DFT results

orthorhombic Ta2Bi2SrO9 [#36], fluorine at an interstitial site (F_i)
functional: DD-RSH-CAM
remark: this charge state isn't settled
nearest-neighbour F–Ta distance, charge state -1: 2.07 angstrom